DFT results

rev-vdW-DF2//r2SCAN+rVV10 run on β-Si3N4(0001) with 6.0 OH and 6.0 NH per nm², carrying the product of O-H* + Ru(EtCp)(dmpd) → O-Ru(EtCp)* + Hdmpd, H2 adsorbed, 1.50 nm² supercell (remark: not checked against measurements; includes a rearrangement of the surface; the reference surface relaxed to a lower form; the slab has a lower form) finished: ΔE_ads for the molecularly adsorbed state (negative = stable) = -0.54 eV
transition-state theory on rev-vdW-DF2//r2SCAN+rVV10 run on bare Cu(111), reaction Ru(tmm)(CO)3 → Ru(tmm)(CO)2* + CO* (Ru(tmm)(CO)3 = tricarbonyl(trimethylenemethane)ruthenium) at a full inhibitor layer of hexanethiol (bound by HexSH → C6H13S* + ½ H2; 6.1 per nm²), less one molecule per cell,, 1.48 nm² cell, gas at 10 Pa (remark: not checked against measurements; an unconfirmed saddle; the inhibitors move aside, over an unknown barrier; with estimated vibrations) finished: log10 of the surface reaction rate constant relative to the adsorbed state, k in s⁻¹, T = 250 °C = -16.4
transition-state theory on rev-vdW-DF2//r2SCAN+rVV10 run on amorphous HfO2 bearing 6.7 fluorine atoms per square nanometer, HfCl4 adsorbed on a full inhibitor layer of aniline (bound by aniline → aniline*; 3.3 per nm²), less one molecule per cell,, 1.19 nm² supercell (remark: not checked against measurements; it binds more strongly between the inhibitors; one patch of a glass that a learned potential made; the slab has a lower form; with estimated vibrations) finished: Arrhenius parameter Ea of molecular desorption at 250 °C = 0.95 eV, log10(k_des/s⁻¹) for molecular desorption at 150 °C = 6.6, log10(k_des/s⁻¹) for molecular desorption at 250 °C = 8.7, log10(k_des/s⁻¹) for molecular desorption at 350 °C = 10.2
transition-state theory on optB88-vdW//r2SCAN+rVV10 run on hydroxylated wz-ZnO(0001) slab with a bridging OH surface density of 5.6 nm⁻², reaction O-H* + Ru(EtCp)2 → O-Ru(EtCp)* + EtCpH (Ru(EtCp)2 = bis(ethylcyclopentadienyl)ruthenium) at a full inhibitor layer of aniline (bound by aniline + OH* → C6H6N* + H2O; 4.9 per nm²), supercell area 1.44 nm², p_gas = 10 Pa (remark: not checked against measurements; from a constrained structure, not a true saddle; the polar slab has an unscreened field; with estimated vibrations) finished: log10 of the surface reaction rate constant relative to the adsorbed state, k in s⁻¹, T = 250 °C = -79.9